Calculated properties

DFT (LDA) gives MnCo4Ni2 (Cm, #8) a density of states within about 0.4 eV of the Fermi level of 1.487 states/eV per atom, a spin polarisation near the Fermi level of -26.54 % and a largest spin moment on one atom of 1.568 μB.
DFT-PBEsol gives the ordered In0.75Ga0.25P0.5Sb0.5(11-20) surface (R3m, #160) (8.6 Å thick film) a surface energy of 0.5 J/m2.
MEAM (force field) gives Co3Cu2 (R-3m, #166) (remark: without LO-TO splitting) a highest zone-center phonon frequency of 256 cm-1.
sX-LDA predicts that a sheet of ZrPtSSe3 (Pm) (3 layers) (remark: doubtful) has an electron affinity of 5.2 eV.
DFT-PBEsol gives the Ru5Co(10-10) surface (R32, #155) (4.0 Å thick film) a net magnetic moment of 0.3 μB/atom.
DFT-PBEsol gives the Ta2Pd4Au3(1 0 0) surface (C2/m, #12) (8.4 Å thick film) a density of states within about 0.2 eV of the Fermi level of 0.501 states/eV per atom.
DFT-PBEsol predicts that the Cs2SnCl6(10-10) surface (P-3m1, #164) (12.5 Å thick film) has an ionization energy of 6.3 eV.
DFT-r2SCAN gives B substituting for C in HgFeC4N4S4 (I-4, #82) (dopant: B, 12.5%) a lattice constant a of 11.15 Å, a lattice constant c of 4.613 Å, a mean distance from the doped site to its nearest neighbour of 1.286 Å and a change in volume per atom of 1.395 %.